A sheet of SnSSe (Pm) (1 layer) was studied in PBE+D3(BJ), where its cleavage energy E$_{cl}$ equals 0.34 J/m^2.
A 2D form of monoclinic Hf$_{2}$Sn$_{2}$Se$_{3}$S$_{5}$ (Cm, #8) (1-layer-thick film) was studied in PBE+D3(BJ), where its cleavage energy E$_{cl}$ equals 0.36 J/m^2.
Within PBE+D3(BJ), a 2D form of monoclinic ordered WS$_{1.5}$Se$_{0.5}$ (Cm, #8) (number of layers: 3) is found to have a cleavage energy E$_{cl}$ of 0.61 J/m^2.
Within DFT-LDA, a 2D form of trigonal HfSeTe (P3m1, #156) (number of layers: 2) is found to have a cleavage energy E$_{cl}$ of 0.25 J/m^2.